Computed values

[WC] BeTe (F-43m, no. 216), +6.75% shear strain between [110] and [001] (remark: doubtful: the pseudopotential, basis or grid may have caused an error): calculated smallest direct gap = 3.041 eV [measured: unstrained BeTe (zinc blende, F-43m): smallest direct gap 4.1 eV (300 K, optical reflection)]
[DFT-PBEsol] Ga2Al2As3Bi (Fmm2): calculated smallest direct gap = 0.285 eV
[DFT-PBEsol] YNaO2 (P63/mmc, no. 194), -2% uniaxial strain along [11-20]: calculated smallest direct gap = 4.131 eV
[SOGGA11-X] ordered ZnSe0.75Te0.25 (Pmm2, no. 25), +1.8% shear strain between [100] and [001]: calculated smallest direct gap = 3.917 eV